DFT-r2SCAN run on HfSiO4 (I41/amd), Al on Si's site, charge -1, D2d symmetry finished: mean Al–O distance (defect Al to 4 O neighbours) = 1.725 Å, net spin magnetic moment = 0 μB
DFT-r2SCAN run on indium gallium zinc oxide (P2/m, #10), Zn-site Al (Al(Zn)), row-ordered Ga/Zn, charge state +1, Cs symmetry finished: mean Al–O distance (defect Al to 4 O neighbours) = 1.814 Å, net spin magnetic moment = 0 μB